Computed values

compound & symmetry & theory & electron mean free path λ at 300 K (r2SCAN) [nm] \\
\hline
inverse perovskite Sc3AlN & - & phonons alone in r2SCAN, at 300 K & 8.8 \\
trigonal Ti6CO2 & P-31m & phonons alone in r2SCAN, at 300 K & 1.4 \\